crystal	symmetry	method	K0 [GPa]
Nd3Si6N11	P-421m, no. 113	r²SCAN	184
PbSnI6	P-3m1	r2SCAN+rVV10	8
Ga10Si2O19	Cmc21, no. 36	r²SCAN	128
SnAlLa5BaO2	P4/mmm, no. 123	GGA-PBEsol	68
Be2Zn2MgTe5	C2, no. 5	r2SCAN+rVV10	52
Zr3ScN3	Pm-3m, no. 221	r²SCAN	207
InCdAsTe	Pmc21, no. 26	r2SCAN+rVV10	50
AgCu4Sc	F-43m, no. 216	r²SCAN	131
Be2BPN4	I-42m, no. 121	r²SCAN	280
Re4ZrY	P63mc, no. 186	r²SCAN	239
Ca3TeSe2	P63/mmc, no. 194	r2SCAN+rVV10	49
NbTaNa2O4	Pmma, no. 51	r2SCAN+rVV10	171
La2Ni2Se	R-3m	r²SCAN	78
SnGe4Si3	P-43m, no. 215	r2SCAN+rVV10	77
Au3KTe4	Pm-3n, no. 223	r²SCAN	54
Nd7O8Te2	I4mm, no. 107	r2SCAN+D4	50
MoSn2Sr4O10	P21/c, no. 14	r²SCAN	150
Be21Zn6GeTe28	R3, no. 146	r²SCAN	55
Bi3AgY5	P63/mcm, no. 193	r²SCAN	63
Rh7LiO12	R3, no. 146	r²SCAN	214
Hf3Ge	I-4, no. 82	r²SCAN	126
CaBe2Al2N4	P4/m	r²SCAN	179
HfBaN2	P21/c, no. 14	r2SCAN+rVV10	69
Cr3Fe2O12	P-1, no. 2	r2SCAN+U	57
Ru3V	C2/m, no. 12	r²SCAN	287
CaAu4ZnIn	I-4m2	r²SCAN	100
Sc16Ge11I	P-4	r²SCAN	82
V2Ta2C3	C2/m, no. 12	r²SCAN	249
Ti12O25	C2/m, no. 12	r²SCAN	193
Li4RhH5	I4/m	r²SCAN	51
GaTlF6	R-3, no. 148	r2SCAN+rVV10	43
Hg2H3F3O2	P21, no. 4	r2SCAN+rVV10	25